Computed values

crystal & symmetry & system & experiment & method & result \\
\hline
Ti4SnPN2 & P-6m2 & - & - & DFT-r2SCAN & cell length a 3.138 Å; c lattice constant 12.43 Å \\
Sc3AuO6 & P-1 & - & - & DFT-HSE06 & cell length a 3.268 Å; lattice parameter b 5.267 Å; c lattice constant 6.781 Å \\
Sc-Zr-Pd compound Sc4ZrPd5 & P4/mmm, #123 & Mg_Sc (site 2 of 2), 12.5% Mg & - & DFT-r2SCAN & cell length a 3.279 Å; c lattice constant 16.55 Å; ⟨d_NN⟩ (dopant site, 8-fold coordination) 2.831 Å; volumetric strain based on volume per atom -1.273 % \\
zirconium vanadium tin selenide ZrV2SnSe8 & P2/m, #10 & Ta_V (site 1 of 2), 1 in 4 & - & rVV10 & cell length a 6.556 Å; lattice parameter b 3.698 Å; c lattice constant 12.06 Å; ⟨d_NN⟩ (dopant site, 6-fold coordination) 2.636 Å; volumetric strain based on volume per atom 1.516 % \\
Co-Pt compound CoPt2 & P-62m, #189 & - & - & DFT-PBEsol & cell length a 7.286 Å; c lattice constant 2.692 Å \\
ordered ZnGa1.5In1.5 & C2/m, #12 & - & - & DFT-PBEsol & cell length a 6.133 Å; lattice parameter b 16.96 Å; c lattice constant 4.165 Å; mass per unit volume 7.173 g/cm^3; average distance from each atom to its closest neighbor 2.871 Å; mean In–neighbor distance (12 nearest neighbors) 3.075 Å \\
ordered GaP0.625As0.375 & P3m1, #156 & Al_Ga (site 2 of 8), 1 in 24 & - & DFT-r2SCAN & cell length a 3.899 Å; c lattice constant 25.73 Å; ⟨d_NN⟩ (dopant site, 4-fold coordination) 2.383 Å; volumetric strain based on volume per atom 0.067 % \\
cadmium indium oxide Cd3In2O6 & R3m, #160 & P_O (site 3 of 6), 5.56% P & - & DFT-r2SCAN & cell length a 3.645 Å; c lattice constant 44.60 Å; ⟨d_NN⟩ (dopant site, 3-fold coordination) 2.355 Å; volumetric strain based on volume per atom 3.907 % \\
layered LiNbO2 & - & Ru_Li, 1 in 8 & - & DFT-r2SCAN & cell length a 2.916 Å; c lattice constant 10.62 Å; ⟨d_NN⟩ (dopant site, 6-fold coordination) 2.222 Å; volumetric strain based on volume per atom 2.674 % \\
chalcopyrite CuGaTe2 & - & Ag_Cu, 10% Ag & - & DFT-HSE06 & cell length a 6.090 Å; c lattice constant 12.06 Å; ⟨d_NN⟩ (dopant site, 4-fold coordination) 2.753 Å; volumetric strain based on volume per atom 1.132 % \\
Al3BP2As2 & Pmm2, #25 & S_P (next to 4 Al), 1 in 18 & - & DFT-r2SCAN & cell length a 3.762 Å; lattice parameter b 3.766 Å; c lattice constant 10.90 Å; ⟨d_NN⟩ (dopant site, 4-fold coordination) 2.408 Å; volumetric strain based on volume per atom -0.094 % \\
strontium molybdenum oxide SrMoO3 & Imma, #74 & - & SrMoO3 (cubic perovskite, Pm-3m): density = 6.127 g/cm³ (theoretical density) & DFT-PBEsol & cell length a 5.585 Å; lattice parameter b 7.898 Å; c lattice constant 5.586 Å; mass per unit volume 6.243 g/cm^3; average distance from each atom to its closest neighbor 2.131 Å; mean Mo–neighbor distance (6 nearest neighbors) 1.975 Å \\
Hf4Cr3C2N5 & R3m, #160 & - & - & DFT-PBEsol & cell length a 3.136 Å; c lattice constant 50.72 Å \\
Ba-Sr-Ir compound Ba8Sr6Ir & R-3, #148 & - & - & DFT-r2SCAN & cell length a 11.80 Å; c lattice constant 21.84 Å; mass per unit volume 3.435 g/cm^3; average distance from each atom to its closest neighbor 3.742 Å; smallest interatomic separation 3.036 Å \\
ordered GeS0.375Se0.125Te0.5 & P1, #1 & - & - & DFT-PBEsol & cell length a 3.975 Å; lattice parameter b 9.105 Å; c lattice constant 10.99 Å \\
magnesium cadmium mercury sulfide MgCdHgS3 & P3m1, #156 & Al_Hg (site 2 of 2), 1 in 6 & - & DFT-r2SCAN & cell length a 4.123 Å; c lattice constant 19.98 Å; ⟨d_NN⟩ (dopant site, 4-fold coordination) 2.274 Å; volumetric strain based on volume per atom -0.665 % \\